Computed values

When MgCdRh8Zn4Sn2 [I4/mmm, No. 139] (at the lattice parameters of MgCdRh8Zn4Ge2) is calculated with optPBE-vdW, the N(E) within ~0.4 eV of EF is 0.358 states/eV per atom.